Calculated properties

Calculations on a surface Ti atom (bonded to 5 O and Cl; 2.7 Å below the adsorbate-free surface's top heavy atom) beside reacted F2 (split into 2 × F (on Ti)) on chlorinated rutile TiO2(110), with 2.6 terminal Cl and 2.6 bridging Cl per nm² (adsorbed at an areal density of 0.87/nm²) with r2SCAN on r2SCAN+rVV10 geometries (remark: other products may be lower) yield a ground-state QTAIM charge of Ti of 2.29 e.
With r2SCAN meta-GGA, we obtain for an additional titanium atom in the amorphous Al₂O₃ matrix (charge: +3, configurational average over supercells) (remark: a learned potential made the glass) a Bader atomic charge of Ti at the migration starting point of 2.01 e, a total magnetic moment in the initial state of migration of 1 Bohr magnetons, a shortest interatomic distance to Ti in the initial state of migration of 1.94 Å and an E_strain of the glass (initial state of migration) of 6.11 eV.
Calculations on a Ti atom (bonded to 5 N at 2.05 to 2.16 Å and 1 O at 2.18 Å; bonded to the added O; 2.4 Å into the electrode from the electrode's outer plane that the polarization points towards) at O on N's site (1.2 Å into the electrode from the electrode's outer plane that the polarization points towards) in a stack of TiN(111)–Hf₀.₅Zr₀.₅O₂–TiN(111) sandwich structure with Hf₀.₅Zr₀.₅O₂ in the orthorhombic phase with r2SCAN meta-GGA (remark: one small model of the interface; the stack's own moments are left out) yield a ground-state QTAIM charge of Ti of 1.84 e.
With r2SCAN meta-GGA, we obtain for a vacancy of O next to interstitial H in tetragonal SrTiO3 in I4/mcm (charge +1, on the O site with 2 Ti at 1.96 Å and 4 Sr at 2.67 to 2.85 Å) (remark: the H fills the vacancy) a q_Bader(Ti) averaged over 2 atoms 2.0 Å from the defect center of 2.23 e, a q_Bader(O) averaged over 8 atoms 2.7 Å from the defect center of -1.31 e, a q_Bader(Sr) averaged over 2 atoms 2.7 Å from the defect center of 1.62 e, a q_Bader(Sr) averaged over 2 atoms 2.9 Å from the defect center of 1.62 e, a QTAIM charge of a single O atom 3.8 Å away from the defect centre of -1.29 e and a q_Bader(O) averaged over 2 atoms 3.9 Å from the defect center of -1.28 e.
With r2SCAN on r2SCAN+rVV10 geometries, we obtain for a surface Ti atom (bonded to 8 Si, and to O of the adsorbate; 0.1 Å above the adsorbate-free surface's top heavy atom) beside reacted SiMe3(OMe) (split into C3H9Si (on Si and Ti) and CH3O (on Ti)) on bare C54-TiSi2(001) (coverage 0.64 per nm²) (remark: the thin slab distorts; the surface is metastable, as it has a lower form; other products may be lower) a ground-state QTAIM charge of Ti of 1.48 e and a final-state partial charge on Ti from Bader analysis, including the charge of the core hole of 1.07 e.
Calculations on a titanium atom occupying a hafnium lattice site adjacent to a magnesium atom occupying a hafnium lattice site in HZO in Pc (polar orthorhombic phase, Hf and Zr in alternate (001) planes, charge 0, atom: Ti with 6 O at 1.84 to 2.29 Å, part of the defect) with r2SCAN meta-GGA yield a Ti Bader charge q (ground state) of 2.29 e.
With r2SCAN meta-GGA, we obtain for interstitial titanium (Tiᵢ) diffusion in cubic zirconium carbide in Fm3̄m a QTAIM charge of Ti in the ground-state configuration of 1.27 e, a magnetic moment of Ti in the lowest-energy state of 0 Bohr magnetons, a defect relaxation volume in the ground state of 21.1 Å³, a d_min(Ti-C) in the lowest-energy configuration of 2.01 Å and a d_min(Ti-Zr) in the lowest-energy configuration of 2.43 Å.
With r2SCAN meta-GGA, we obtain for a Ti atom (bonded to 5 N at 2.02 to 2.17 Å and 1 O at 2.18 Å; bonded to the added O; 4.2 Å into the electrode from the electrode's outer plane) at O on N's site (4.2 Å into the electrode from the electrode's outer plane) in a stack of TiN(001)/monoclinic HfO₂(010)/TiN(001) capacitor (remark: one small model of the interface; the stack has a lower, rebuilt form) a ground-state QTAIM charge of Ti of 1.81 e.